- polar orthorhombic HfO2 [Pca21], vacancy–nitrogen defect pair (VO–NO), ground-state structure at each charge state q: HSE06 (remark: not checked against measurements) formation enthalpy change ΔH_f of the defect (q = +1, E_F = E_VBM) at -1.5% hydrostatic volumetric strain 24 meV, formation enthalpy change ΔH_f of the defect (q = +1, E_F = E_VBM) at +1.5% hydrostatic volumetric strain -26 meV, strain-induced shift in formation energy under -2% in-plane biaxial strain on (001), q = +1, E_F = E_VBM -70 meV, strain-induced shift in formation energy under +2% in-plane biaxial strain on (001), q = +1, E_F = E_VBM 64 meV, change in defect formation energy at -1% strain under uniaxial stress along [100], charge state +1, Fermi level at the VBM -10 meV, change in defect formation energy at +1% strain under uniaxial stress along [100], charge state +1, Fermi level at the VBM 9 meV
- amorphous InGaZnO4, O atom (bonded to 2 In and 1 Ga at 1.88 to 2.22 Å), defect-free, quenched sample 1: LAK on r2SCAN geometries (remark: such values missed their lab check; a learned potential made the glass) ¹⁷O QCC (C_Q) 3.90 MHz
- Si(100)-(2×1), with one H on each dimer atom, reaction BCl3 → BCl2* + Cl* (opening one of the surface's Si-Si bonds), 1.18 nm² cell: HSE06-D3(BJ)//r2SCAN+rVV10 (remark: r2SCAN+rVV10 missed its lab check on barriers) barrier height measured from the adsorbed state 1.83 eV, apparent activation energy relative to the separated reactants 1.48 eV
- CH3CH2O adsorbed on the Mo(110) surface: r2SCAN+rVV10//rev-vdW-DF2 (remark: the same calculation in rev-vdW-DF2 missed its lab check) E_f [CH4(g)/H2O(g)/H2(g) reference] -0.14 eV
- splitting of CH2C(CH)OH* into co-products CH2COH* and CH* on the (111) face of iridium: harmonic transition-state theory on RPBE//rev-vdW-DF2 log10(k_1/s⁻¹), forward step, T = 200 °C 7.2, log10(k_1/s⁻¹), forward step, T = 300 °C 8.2, log10(k_1/s⁻¹), forward step, T = 400 °C 8.9, log10 of the reverse rate constant in s⁻¹ at 300 °C, per site at unit coverages 3.0
- Cl substituting for Cu at the (211) twin boundary in θ-CuAl2, one solute per 0.74 nm² of boundary area: PBEsol (remark: not checked against measurements) Rice-Wang ΔW_sep per solute, most favorable free-surface site on either side of the fracture (< 0 embrittling) -3.48 eV
- rutile-phase TiO2 with 2 substitutional Zr on the Ti sublattice per 8-formula-unit supercell, one quasi-random supercell, fully relaxed lattice, P1 symmetry, parent rutile axes a ≤ b: LDA (remark: the same calculation in PBEsol on the r2SCAN+rVV10 structure missed its lab check) optical dielectric constant ε_opt (E ∥ a) 6.63, electronic dielectric constant ε_∞ along b 6.64, high-frequency relative permittivity parallel to the c axis 7.75
- free-standing monolayer WSe2 (2H) under 4% biaxial tension: rev-vdW-DF2 (remark: such values missed their lab check) E_VBM − E_vac -5.42 eV